DFT results

NbCs$_{2}$Cl$_{4}$I$_{2}$ (100) (#139), 7.7 Å film
functional: hybrid DFT (HSE06)
theoretical bandgap: 0.0 eV

Ti2Pt6CuAg3 (Cm)
functional: r2SCAN+SOC
theoretical bandgap: 0.0 eV